Calculations on trigonal Ac2IF5 (P-3m1) with r2SCAN+rVV10 yield a self-trapping energy EST of a hole of 0.49 eV and a self-trapped hole (STH) level above Ev of 1.60 eV.
With r2SCAN meta-GGA, we obtain for tetragonal YCa2NaO4 (I4/mmm) a self-trapping energy EST of a hole of 0.64 eV and a self-trapped hole (STH) level above Ev of 1.71 eV.
Calculations on scheelite-type barium tungsten oxide (I4_1/a) with r2SCAN meta-GGA yield a self-trapping energy EST of a hole of 0.70 eV and a self-trapped hole (STH) level above Ev of 2.39 eV.
Calculations on rhombohedral Y3O3SCl (R-3m) with r2SCAN+rVV10 yield a self-trapping energy EST of a hole of 0.22 eV and a self-trapped hole (STH) level above Ev of 1.23 eV.
With r2SCAN meta-GGA, we obtain for rhombohedral Hg2CaSrO4 (R-3m) a self-trapping energy EST of a hole of 0.15 eV and a self-trapped hole (STH) level above Ev of 0.67 eV.
Calculations on rhombohedral BaTiO3 (R3m) with r2SCAN meta-GGA yield a self-trapping energy EST of a hole of 0.29 eV and a self-trapped hole (STH) level above Ev of 1.12 eV.
With r2SCAN meta-GGA, we obtain for Li2CaO2 (P-3m1) a self-trapping energy EST of a hole of 0.40 eV and a self-trapped hole (STH) level above Ev of 1.68 eV.
With r2SCAN meta-GGA, we obtain for tetragonal lithium silicofluoride (Li2SiF6) (P4_2/mnm) a self-trapping energy EST of a hole of 1.79 eV and a self-trapped hole (STH) level above Ev of 4.71 eV.
Calculations on cubic ScNaO2 (Fd-3m) with r2SCAN meta-GGA yield a self-trapping energy EST of a hole of 0.55 eV and a self-trapped hole (STH) level above Ev of 1.71 eV.
Calculations on tetragonal potassium pentafluorotellurate(IV) (KTeF5) (P4/nmm) with r2SCAN+rVV10 yield a self-trapping energy EST of a hole of 1.08 eV and a self-trapped hole (STH) level above Ev of 3.95 eV.
With r2SCAN meta-GGA, we obtain for orthorhombic magnesium selenite (MgSeO3) (Pnma) a self-trapping energy EST of a hole of 0.47 eV and a self-trapped hole (STH) level above Ev of 1.44 eV.
Calculations on monoclinic potassium orthotungstate (K2WO4) (C2/m) with r2SCAN meta-GGA yield a self-trapping energy EST of a hole of 0.68 eV and a self-trapped hole (STH) level above Ev of 2.22 eV.
With r2SCAN meta-GGA, we obtain for orthorhombic Be3BaO4H (Pmn2_1) a self-trapping energy EST of a hole of 0.60 eV and a self-trapped hole (STH) level above Ev of 1.63 eV.
With r2SCAN meta-GGA, we obtain for orthorhombic BeTl2Cl4 (Pnma) a self-trapping energy EST of a hole of 0.73 eV, a self-trapped hole (STH) level above Ev of 2.02 eV and an activation energy for hole hopping of 0.31 eV.
Calculations on monoclinic InSeO5H (Cc) with r2SCAN meta-GGA yield a self-trapping energy EST of a hole of 1.07 eV and a self-trapped hole (STH) level above Ev of 2.48 eV.
With r2SCAN meta-GGA, we obtain for trigonal rubidium aluminium molybdate (RbAlMo2O8) (P-3) a self-trapping energy EST of a hole of 0.46 eV and a self-trapped hole (STH) level above Ev of 1.29 eV.